Relaxed structures from a DFT study of these cases:
- a Si dangling bond (backed by three O) with Al in place of the Si near the interface of SiO2 on Si0.5Ge0.5(001) strained to Si
- a Si dangling bond (backed by three O) near the interface of SiO2 on Si0.5Ge0.5(001) strained to Si

They can include metastable forms and reference structures, such as a clean host or a free molecule. Learned potentials proposed many of the starting structures, and made any amorphous part.

A periodic cell (AlGe44H5O69Si88), relaxed in r2SCAN:
207
Lattice="10.8886 0 0 0 10.8886 0 0.5626 0.159 30.5215" pbc="T T T"
O 0.217 0.26 0.013
O 2.856 8.189 0.142
O 8.385 2.692 0.271
Si 4.397 4.152 0.609
Si 1.689 7.103 0.571
Si 3.938 9.34 0.636
Si 1.284 1.279 0.723
Si 7.294 1.556 0.77
Si 7.474 7.366 0.777
Si 9.106 9.116 0.766
Si 9.43 3.827 0.859
Si 2.801 5.41 1.851
Si 2.792 0.01 1.992
Ge 5.71 2.807 2.039
Si 8.282 5.517 2.017
Ge 0.121 8.233 1.951
Ge 5.607 8.252 1.967
Si 8.277 10.84 2.138
Ge 0.115 2.699 2.188
Ge 4.194 6.777 3.309
Ge 4.203 1.403 3.354
Si 1.54 4.127 3.41
Ge 9.7 6.808 3.435
Si 1.479 9.56 3.418
Si 6.999 4.166 3.479
Si 6.871 9.578 3.501
Ge 9.632 1.294 3.553
Si 2.864 8.19 4.741
Si 2.885 2.785 4.791
Ge 5.542 5.445 4.837
Si 8.299 8.212 4.802
Ge 5.516 0.031 4.877
Si 8.317 2.779 4.854
Ge 0.166 5.424 4.862
Ge 0.143 10.823 4.923
Ge 1.546 1.395 6.222
Ge 6.957 1.411 6.249
Si 4.187 4.097 6.246
Ge 1.562 6.84 6.225
Ge 6.967 6.837 6.223
Si 4.145 9.523 6.219
Si 9.659 4.082 6.258
Si 9.608 9.505 6.274
Si 2.861 5.437 7.647
Si 8.295 5.421 7.621
Ge 0.142 8.19 7.649
Ge 5.569 8.226 7.633
Si 2.833 10.867 7.629
Si 8.283 10.881 7.645
Ge 0.154 2.754 7.664
Ge 5.582 2.788 7.662
Ge 4.178 1.368 9.017
Ge 9.644 6.779 9.033
Ge 9.63 1.361 9.067
Si 1.541 4.092 9.055
Si 6.981 4.109 9.064
Ge 4.2 6.821 9.062
Si 1.506 9.544 9.053
Si 6.943 9.559 9.053
Si 2.883 2.756 10.447
Si 8.294 8.18 10.395
Ge 5.548 10.901 10.45
Si 8.302 2.766 10.474
Ge 5.599 5.431 10.475
Ge 11.027 5.392 10.455
Si 2.85 8.22 10.454
Ge 11.019 10.856 10.481
Ge 1.537 6.788 11.846
Si 9.592 9.489 11.819
Ge 1.559 1.368 11.857
Ge 6.911 1.411 11.875
Si 4.218 4.081 11.868
Si 9.661 4.075 11.887
Ge 7.005 6.825 11.871
Si 4.167 9.58 11.859
Ge 10.955 8.122 13.21
Ge 5.584 8.253 13.203
Si 8.215 10.812 13.174
Ge 11.067 2.735 13.268
Si 2.906 5.42 13.257
Si 8.339 5.424 13.289
Si 2.862 10.896 13.324
Ge 5.559 2.802 13.373
Ge 9.601 1.251 14.503
Ge 4.269 6.854 14.626
Si 1.456 9.447 14.554
Si 1.591 4.08 14.658
Si 7.02 4.151 14.743
Si 6.915 9.544 14.675
Ge 4.172 1.402 14.823
Ge 9.642 6.782 14.764
Si 10.933 10.722 15.86
Si 8.376 2.662 15.967
Si 2.802 8.172 15.966
Ge 11.126 5.385 16.098
Ge 5.816 5.709 16.121
Si 8.268 8.239 16.083
Si 3.022 2.996 16.222
Ge 5.617 10.893 16.176
O 1.083 0.894 16.556
Si 10.081 3.603 17.254
Si 7.317 1.167 17.421
Si 4.234 4.601 17.361
Si 1.832 6.582 17.392
Si 3.979 9.608 17.355
Si 9.442 9.753 17.375
Si 0.808 1.992 17.717
O 2.3 2.649 17.713
Ge 6.95 7.176 17.773
O 3.069 5.636 17.907
O 8.414 10.931 17.915
H 3.064 10.556 18.051
O 5.016 3.974 18.645
H 9.649 3.992 18.608
O 6.812 2.009 18.726
O 1.116 7.211 18.711
O 9.998 8.959 18.703
Si 5.342 8.547 18.873
O 11.234 1.167 19.032
Si 6.325 3.401 19.392
O 7.548 4.476 19.433
Si 10.643 7.662 19.446
O 9.603 6.405 19.46
Si 8.021 6.026 19.663
O 5.966 9.822 19.725
O 4.736 7.519 20.008
Si 10.947 1.194 20.62
O 5.86 3.095 20.893
O 11.052 8.111 20.943
O 9.356 1.136 20.978
O 0.694 2.565 21.158
Si 5.671 10.372 21.226
O 4.684 0.757 21.284
O 7.772 6.327 21.256
O 0.731 10.742 21.251
O 3.28 2.915 21.54
Si 4.558 7.644 21.618
Si 4.746 2.306 21.75
O 1.628 4.931 21.849
Si 10.964 9.408 21.905
O 7.069 10.851 21.853
O 3.034 7.253 21.981
O 4.956 9.161 22.044
Si 8.623 0.23 22.119
Si 1.798 3.316 22.056
O 9.387 9.694 22.173
O 5.504 6.615 22.415
Si 7.004 6.093 22.673
Si 2.342 6.035 22.791
O 7 4.534 23.134
O 5.26 2.475 23.279
O 0.826 9.115 23.296
O 8.763 0.978 23.537
O 1.506 2.834 23.569
O 3.489 5.218 23.595
O 1.329 6.614 23.893
O 7.616 6.963 23.896
Si 6.233 3.477 24.106
H 1.945 3.267 24.308
Si 0.653 7.978 24.434
O 9.988 7.655 24.631
Si 8.142 1.22 25
O 7.259 2.576 24.966
Si 3.941 5.115 25.133
O 5.34 4.32 25.162
Si 8.564 7.21 25.184
O 7.235 10.823 25.432
O 2.743 4.253 25.822
O 4.114 6.573 25.791
O 1.294 8.468 25.804
O 9.387 1.437 26.009
O 8.686 5.823 26.031
O 8.036 8.396 26.163
O 5.509 8.827 26.177
Si 6.94 9.564 26.417
O 0.83 2.646 26.689
Si 4.663 7.63 26.895
Si 10.204 2.238 27.142
Si 2.094 3.55 27.124
Al 1.914 8.944 27.28
O 9.437 3.635 27.443
Si 9.037 5.203 27.481
O 3.43 8.314 27.654
O 3.229 2.617 27.784
O 5.434 4.122 27.921
O 5.605 6.794 27.926
O 6.968 10.16 27.932
O 10.296 6.056 28.1
O 1.692 4.717 28.162
O 1.113 10.099 28.193
O 5.448 1.438 28.259
O 10.307 1.248 28.423
O 7.74 5.327 28.432
Si 4.656 2.82 28.508
Si 6.14 5.428 28.598
Si 6.219 0.221 29.006
Si 0.63 5.547 29.045
Si 10.959 10.84 29.158
O 1.449 6.788 29.709
O 9.854 9.775 29.709
O 5.151 10.215 29.836
H 7.734 7.305 29.867
O 7.3 0.917 29.98
O 4.438 3.146 30.085
O 10.883 4.572 30.147
H 2.419 2.24 30.16
O 5.774 5.399 30.187

A periodic cell (AlGe44H5O69Si88), relaxed in HSE06:
207
Lattice="10.8886 0 0 0 10.8886 0 0.5626 0.159 30.5215" pbc="T T T"
O 2.866 8.173 0.166
O 8.381 2.685 0.298
Si 4.409 4.154 0.619
Si 1.703 7.087 0.594
Si 1.298 1.257 0.737
Si 3.943 9.327 0.656
Si 7.294 1.546 0.787
Si 7.494 7.357 0.8
Si 9.123 9.114 0.779
Si 9.432 3.813 0.878
Si 2.819 5.407 1.872
Si 8.291 5.506 2.038
Ge 0.131 8.224 1.967
Ge 5.62 8.241 1.979
Si 2.791 10.875 2.014
Ge 5.71 2.796 2.052
Si 8.283 10.831 2.149
Ge 0.127 2.683 2.196
Ge 4.206 6.772 3.326
Ge 4.203 1.391 3.365
Si 1.552 4.116 3.417
Ge 9.707 6.8 3.448
Si 1.484 9.544 3.439
Si 7.003 4.156 3.49
Si 6.879 9.569 3.51
Ge 9.638 1.286 3.563
Si 2.889 2.776 4.8
Ge 5.549 5.436 4.849
Si 2.872 8.179 4.755
Si 8.304 8.204 4.809
Si 8.322 2.771 4.86
Ge 0.175 5.413 4.868
Ge 0.146 10.813 4.934
Ge 5.52 10.911 4.883
Ge 1.55 1.387 6.23
Ge 1.57 6.827 6.233
Ge 6.974 6.828 6.231
Si 4.149 9.516 6.227
Ge 6.963 1.401 6.254
Si 4.19 4.088 6.253
Si 9.663 4.073 6.261
Si 9.608 9.495 6.283
Si 8.301 5.411 7.623
Ge 5.573 8.218 7.637
Si 2.838 10.857 7.634
Ge 0.156 2.746 7.667
Ge 5.587 2.78 7.664
Si 2.866 5.426 7.654
Ge 0.146 8.18 7.65
Si 8.285 10.871 7.65
Ge 4.181 1.361 9.018
Ge 9.648 6.771 9.034
Ge 9.63 1.354 9.07
Si 1.544 4.083 9.058
Si 6.987 4.101 9.064
Ge 4.202 6.814 9.066
Si 1.509 9.535 9.052
Si 6.947 9.552 9.056
Si 2.885 2.748 10.445
Si 8.296 8.173 10.393
Ge 5.551 10.894 10.45
Si 8.302 2.759 10.474
Ge 5.603 5.423 10.472
Ge 11.031 5.386 10.455
Si 2.85 8.214 10.454
Ge 11.021 10.847 10.478
Ge 1.539 6.783 11.847
Si 9.593 9.482 11.813
Ge 1.562 1.359 11.852
Ge 6.911 1.406 11.877
Si 4.219 4.074 11.862
Si 9.659 4.07 11.881
Ge 7.006 6.819 11.868
Si 4.164 9.576 11.855
Si 2.911 5.413 13.249
Ge 10.954 8.12 13.207
Ge 5.58 8.247 13.193
Si 8.217 10.8 13.168
Ge 11.066 2.729 13.256
Si 8.338 5.416 13.281
Si 2.862 10.889 13.32
Ge 5.554 2.796 13.37
Ge 9.605 1.244 14.492
Si 1.591 4.073 14.64
Ge 4.267 6.849 14.62
Si 1.459 9.444 14.553
Si 7.017 4.148 14.732
Si 6.91 9.537 14.663
Ge 4.166 1.394 14.82
Ge 9.635 6.779 14.754
Si 8.371 2.656 15.945
Si 10.931 10.717 15.853
Si 2.803 8.167 15.961
Ge 11.128 5.382 16.07
Ge 5.817 5.707 16.112
Si 8.251 8.229 16.072
Si 3.011 2.991 16.211
Ge 5.616 10.884 16.167
O 1.07 0.875 16.577
Si 10.074 3.606 17.221
Si 4.228 4.594 17.345
Si 9.428 9.744 17.349
Si 7.317 1.165 17.402
Si 1.829 6.572 17.375
Si 3.982 9.598 17.353
Si 0.793 2 17.708
O 2.284 2.651 17.695
Ge 6.944 7.169 17.773
O 3.066 5.629 17.889
O 8.412 10.927 17.888
H 3.069 10.548 18.043
O 5.018 3.967 18.621
H 9.633 4.01 18.567
O 6.813 2.012 18.7
O 1.102 7.196 18.688
O 9.989 8.941 18.664
Si 5.34 8.544 18.881
O 11.207 1.217 19.039
Si 6.321 3.396 19.374
O 7.543 4.47 19.424
Si 10.635 7.658 19.422
O 9.596 6.404 19.461
Si 8.019 6.015 19.661
O 5.955 9.823 19.727
O 4.746 7.522 20.023
Si 10.935 1.224 20.625
O 5.847 3.087 20.869
O 11.053 8.133 20.906
O 9.35 1.166 21.001
O 0.688 2.583 21.176
Si 5.667 10.378 21.224
O 0.72 10.762 21.226
O 4.676 0.757 21.28
O 7.769 6.308 21.252
O 3.274 2.917 21.541
Si 4.571 7.652 21.631
Si 4.739 2.307 21.738
O 7.066 10.86 21.841
O 1.637 4.938 21.868
Si 10.957 9.425 21.868
O 3.051 7.253 21.99
O 4.957 9.172 22.049
Si 8.617 0.234 22.117
Si 1.801 3.324 22.067
O 9.381 9.701 22.134
O 5.527 6.644 22.438
Si 7.02 6.094 22.679
Si 2.344 6.049 22.802
O 6.988 4.54 23.144
O 5.259 2.478 23.261
O 0.816 9.135 23.257
O 8.755 0.943 23.552
O 1.516 2.837 23.577
O 3.481 5.239 23.62
O 1.317 6.645 23.88
O 7.67 6.951 23.889
Si 6.223 3.472 24.101
H 1.944 3.269 24.319
Si 0.665 8.021 24.414
O 10.008 7.713 24.672
O 7.25 2.565 24.949
Si 8.134 1.213 25.007
O 5.323 4.296 25.163
Si 3.937 5.109 25.151
Si 8.588 7.225 25.191
O 7.226 10.827 25.46
O 1.349 8.54 25.75
O 2.735 4.253 25.836
O 4.127 6.556 25.819
O 9.378 1.45 26.009
O 8.731 5.843 26.038
O 8.02 8.396 26.163
O 5.502 8.822 26.203
Si 6.93 9.563 26.434
O 0.832 2.634 26.701
Si 4.657 7.624 26.918
Si 10.201 2.238 27.145
Si 2.091 3.544 27.136
Al 1.929 8.982 27.248
O 9.447 3.641 27.442
Si 9.053 5.21 27.487
O 3.415 8.309 27.656
O 3.233 2.622 27.794
O 5.444 4.118 27.936
O 6.952 10.157 27.949
O 5.589 6.792 27.959
O 10.302 6.052 28.13
O 1.681 4.701 28.177
O 1.101 10.099 28.174
O 5.441 1.438 28.289
O 10.297 1.239 28.418
O 7.741 5.338 28.413
Si 4.656 2.825 28.523
Si 6.146 5.425 28.608
Si 6.212 0.219 29.028
Si 0.632 5.531 29.071
Si 10.96 10.837 29.153
O 1.462 6.752 29.747
O 9.868 9.771 29.724
H 7.761 7.284 29.892
O 5.149 10.216 29.862
O 7.295 0.91 30
O 4.43 3.165 30.093
H 2.473 2.217 30.199
O 10.878 4.558 30.165
O 5.801 5.386 30.2
O 0.798 0.42 30.515
